Simulation summary

AgRbF₂(10-10) surface (R-3m), 3.5 Å film by HSE => ionization potential (IP) 5.85 eV
Tl2ReCl2Br4 (C2/m), (110) surface, 17.2 Å film by GGA-PBEsol (remark: not the ground state) => ionization potential (IP) 5.45 eV
CsClF(110) surface (I4/mmm), 9.0 Å film by vdW-DF2 => ionization potential (IP) 6.13 eV
Zn₂MgP₂(11-20) surface (P-3m1), 3.9 Å film by WC => ionization potential (IP) 5.07 eV